monoclinic SnGe₃Se₃Te in Pm | DFT (LDA) (remark: doubtful: it includes the strain energy of another functional's geometry) | formation energy per atom: -0.20 eV atom⁻¹
La2YAl3O9 in Cmmm, +1.2% biaxial strain in the (001) plane | SevenNet-0 (machine-learned potential) | average volume per atom: 11.0 Å3/atom
Ca2InTaO6 in I4/m, on the lattice of Sr2InTaO6 | LAK (remark: doubtful) | directionally averaged hole effective mass (harmonic mean): 7.409 m_e
trigonal molybdenum sulfide selenide in P-3m1, +0.8% biaxial strain parallel to (0001) | DFT (LDA) | calculated minimum direct band gap: 0.669 eV
trigonal Ga₂NP in P3m1 | MACE-MPA-0 (machine-learned potential) | average volume per atom: 16.1 Å3/atom
monoclinic NaLiIr₂O₄ in P2/m, +2.4% biaxial strain parallel to (010) | DFT (PBE) | longest center-to-vertex distance in the Ir coordination polyhedron: 2.120 Å | strain component in the direction normal to (010): -1.452 %
trigonal Ge₂Sc₂Te₅ in P3m1 | rev-vdW-DF2 | formation energy per atom: -0.69 eV atom⁻¹
orthorhombic MgB₂Ge₂ in Pnnm | DFT (PBE) (remark: doubtful) | mean density of states in a window of roughly ±0.2 eV centred on EF: 0.104 states/eV per atom